Relaxed structures from a DFT study of the reaction SiH4* → SiH3* + H* on Si-terminated tetragonal WSi2(112) precovered with 7.2 Si per nm²

They can include metastable forms and reference structures, such as a clean host or a free molecule. Learned potentials proposed many of the starting structures, and made any amorphous part.

A slab (Si69W24), relaxed in rev-vdW-DF2 with the first 48 atoms held:
93
Lattice="12.8777 0 0 -3.2607 9.6582 0 0 0 27.5" pbc="T T F"
Si 3.079 3.092 6
Si 9.518 3.092 6
Si -0.154 6.311 6
Si 6.285 6.311 6
Si 3.051 9.531 6
Si 9.49 9.531 6
Si 5.51 2.3 6.67
Si 11.949 2.3 6.67
Si 2.276 5.519 6.67
Si 8.715 5.519 6.67
Si -0.957 8.739 6.67
Si 5.482 8.739 6.67
W 1.479 1.485 7.322
W 7.918 1.485 7.322
W 4.685 4.705 7.322
W 11.124 4.705 7.322
W 1.451 7.924 7.322
W 7.89 7.924 7.322
Si 3.887 0.671 7.973
Si 10.326 0.671 7.973
Si 0.654 3.89 7.973
Si 7.093 3.89 7.973
Si 3.86 7.109 7.973
Si 10.299 7.109 7.973
Si 3.085 3.098 8.643
Si 9.524 3.098 8.643
Si -0.148 6.317 8.643
Si 6.29 6.317 8.643
Si 3.057 9.537 8.643
Si 9.496 9.537 8.643
W 5.493 2.283 9.294
W 11.932 2.283 9.294
W 2.26 5.503 9.294
W 8.699 5.503 9.294
W -0.973 8.722 9.294
W 5.465 8.722 9.294
Si 1.462 1.468 9.946
Si 7.901 1.468 9.946
Si 4.668 4.688 9.946
Si 11.107 4.688 9.946
Si 1.435 7.907 9.946
Si 7.874 7.907 9.946
Si 3.893 0.676 10.616
Si 10.332 0.676 10.616
Si 0.66 3.896 10.616
Si 7.099 3.896 10.616
Si 3.866 7.115 10.616
Si 10.304 7.115 10.616
W 3.072 3.083 11.311
W 9.499 3.091 11.285
W -0.164 6.303 11.281
W 6.295 6.31 11.279
W 3.043 9.526 11.312
W 9.489 9.53 11.309
Si 5.474 2.267 11.938
Si 11.945 2.305 11.924
Si 2.286 5.512 11.983
Si 8.687 5.497 11.981
Si -0.977 8.698 11.989
Si 5.464 8.73 11.991
Si 7.899 1.468 12.542
Si 11.1 4.684 12.541
Si 1.487 1.488 12.571
Si 4.643 4.681 12.621
Si 1.482 7.899 12.593
Si 7.873 7.932 12.564
W 3.893 0.65 13.233
W 10.354 0.766 13.201
W 0.645 3.931 13.173
W 7.076 3.866 13.217
W 3.951 7.105 13.175
W 10.3 7.129 13.276
Si -0.188 6.286 13.801
Si 6.289 6.271 13.824
Si 9.508 3.146 13.854
Si 9.491 9.499 13.869
Si 3.009 3.08 13.976
Si 3.052 9.497 13.993
Si 5.39 2.371 14.549
Si -0.732 2.174 14.551
Si -0.937 8.6 14.82
Si 6.182 8.725 14.871
Si 7.957 1.602 15.015
Si 10.517 5.082 14.991
Si 1.747 5.199 15.102
Si 8.165 7.411 15.103
Si 1.274 7.798 15.142
Si 1.767 1.204 15.174
Si 8.094 5.041 15.364
Si 4.048 5.853 15.373
Si 4.014 8.24 15.848
Si -0.306 4.047 15.875
Si 5.895 4.236 15.852
